DFT results

tetragonal VTiPb2O6 [P4/mmm, tetragonal] was studied in PBE+rVV10L, where its electronic density of states near the Fermi level (within about 0.2 eV) equals 0.292 states/eV per atom. tetragonal NbTiCa2O6 [P4/mmm, tetragonal] was studied in r²SCAN, where its electronic density of states near the Fermi level (within about 0.2 eV) equals 0.201 states/eV per atom.